Simulation summary

According to DFT-r2SCAN, a V$_{\mathrm{P}}^{0}$ center (next to 4 Sc, 4 Ti and 1 Zr) in P2 Sc1 Ti2 Zr1 (I4mm) (30-atom simulation cell) has a mean outward shift of the defect site's first shell of neighbours of 0.032 Å and a largest shift of a host atom of 0.052 Å. According to PBEsol+DMFT, N5 Nb1 Ta2 V2 (P3m1) has a largest lasting moment of a d shell in the paramagnet of 0.085 μB and a largest instantaneous moment of a d shell of 1.684 μB. At the rVV10 level, a Cd$_{\mathrm{Bi}}$ center (next to 6 Te) in sulphotsumoite (Bi$_{3}$Te$_{2}$S) (16.7% Cd substitution) shows a calculated gap between filled and empty levels of 0.000 eV. At the rev-vdW-DF2 level, a sheet of ordered Hf$_{0.25}$Zr$_{0.75}$S$_{2}$ (R-3m) (number of layers: 2) shows a cleavage energy of 0.3 J/m².